crystal	space group	case	method	result
Ti$_4$CN$_3$	Cmmm, no. 65	-	PBEsol	formation energy per atom -1.7 eV per atom
KTlSeS	Ima2	+2.25% uniaxial strain along [010]	WC	calculated electronic band gap 1.2 eV
AuMg$_4$	I4/mmm, no. 139	-	AM05	DOS within ~0.2 eV of E$_F$ 0.333 states/eV per atom
KNaYScTe$_4$	P2/m, no. 10	-	PET-OMAD-S (machine-learned potential)	volume 31 A^3/atom
MoAlOCl$_4$	C2, no. 5	lattice fixed to that of MoTlOCl$_4$	PBEsol+DMFT	calculated electronic band gap 0.0 eV
Zn$_5$SSe$_4$	I4/mmm, no. 139	-	BEEF-vdW	volume 19 A^3/atom
Li6AsP	P-6m2	-	PET-OMat-S (machine-learned potential)	volume 15 A^3/atom
Rb$_4$SnP$_2$	R-3m, no. 166	-	r2SCAN+SOC	formation energy per atom -0.2 eV per atom